DFT results

Task: estimate the r2SCAN result for a neutral V_Au center in monoclinic AuCu₄ (C2/m) (30-atom cell).
Answer: electronic density of states near the Fermi level (within about 0.4 eV) 0.283 states/eV per atom

Task: estimate the rMS-RPBEl result for tetragonal SrAgAl₅Ga (P4mm).
Answer: electronic density of states near the Fermi level (within about 0.4 eV) 0.268 states/eV per atom and enthalpy of mixing ΔH_mix from the P4/mmm end members SrAgAl₆ and SrAgGa₆ -31.30 meV per atom

Q: What does PBEsol give for Pu2SbP (P4/mmm)?
A: The electronic density of states near the Fermi level (within about 0.4 eV) is 3.242 states/eV per atom, the spin polarization ratio near the Fermi energy is 96.49 %, the max. atomic spin moment m_s is 4.730 μB and the enthalpy of mixing ΔH_mix from the Fm3̄m end members PuSb and PuP is 141.6 meV per atom.

Q: What does SCAN give for Cr23C6 (Fm-3m)?
A: The electronic density of states near the Fermi level (within about 0.4 eV) is 0.780 states/eV per atom.

Q: What does HISS give for Zr2AgSe4 (I41/amd)?
A: The electronic density of states near the Fermi level (within about 0.4 eV) is 0.363 states/eV per atom.

Q: What does PBEsol give for a N_O center (4-fold site) in pyrochlore manganese pyroantimonate (1 in 28) (remark: not the ground state; doubtful: the moment doesn't fit the electron count, so bands are partly filled on this k-mesh)?
A: The electronic density of states near the Fermi level (within about 0.4 eV) is 0.146 states/eV per atom, the spin polarization ratio near the Fermi energy is 85.38 %, the net spin magnetization integrated over the cell is 38.64 μB and the max. atomic spin moment m_s is 4.375 μB.

Task: estimate the rev-vdW-DF2 result for tetragonal Sc₂Pt₈As (P4/mmm).
Answer: electronic density of states near the Fermi level (within about 0.4 eV) 0.421 states/eV per atom

Q: What does AM05 give for a neutral Oᵢ center in tetragonal ordered Hf₀.₈₇₅Ti₀.₁₂₅C (P4/mmm) (32-atom cell) (remark: doubtful: the average over energy may be far from the value at the Fermi level itself, and can even change the other way)?
A: The electronic density of states near the Fermi level (within about 0.4 eV) is 0.141 states/eV per atom.

Q: What does mTASK give for a neutral Te vacancy (site 2 of 2) in NbWSe3Te (P3m1) (48-atom cell) (remark: doubtful: the cells may differ in a second way, such as a distortion that only some of them made, so their differences needn't come from the stated change)?
A: The electronic density of states near the Fermi level (within about 0.4 eV) is 0.372 states/eV per atom.

Task: estimate the r²SCAN+D3(BJ) result for a neutral Zr_Y center in monoclinic Y₂ScZr₃N₆ (C2/m) (36-atom cell).
Answer: electronic density of states near the Fermi level (within about 0.4 eV) 0.228 states/eV per atom

Q: What does SOGGA give for tetragonal Nb₅VNi₂ (P4̄m2)?
A: The electronic density of states near the Fermi level (within about 0.4 eV) is 1.180 states/eV per atom and the enthalpy of mixing ΔH_mix from the Pm3̄n end members V₃Ni and Nb₃Ni is 27.10 meV per atom.

Q: What does r²SCAN+rVV10 give for a Pt_Si center in B2 ruthenium monosilicide (1 in 16)?
A: The electronic density of states near the Fermi level (within about 0.4 eV) is 0.233 states/eV per atom.

Q: What does r²SCAN+rVV10 give for a neutral Ag_As center in cubic Ag₃AsSe₄ (P4̄3m) (32-atom cell)?
A: The electronic density of states near the Fermi level (within about 0.4 eV) is 0.500 states/eV per atom.

Task: estimate the PBEsol result for tetragonal La₄Au₆CuAgAl₈ (I4̄2m).
Answer: electronic density of states near the Fermi level (within about 0.4 eV) 0.544 states/eV per atom, maximum zone-centre vibrational frequency of the computational cell 309.3 cm^-1 and enthalpy of mixing ΔH_mix from the P4̄m2 end members La₂Au₃AgAl₄ and La₂Au₃CuAl₄ -2.640 meV per atom

Task: estimate the HSE06 result for a neutral Ti_In center in cubic Ti₆InBi (Pm3̄) (32-atom cell).
Answer: electronic density of states near the Fermi level (within about 0.4 eV) 0.933 states/eV per atom

Task: estimate the HSE06 result for tetragonal Mg₂ZrPt₃ (P4/mmm).
Answer: electronic density of states near the Fermi level (within about 0.4 eV) 0.373 states/eV per atom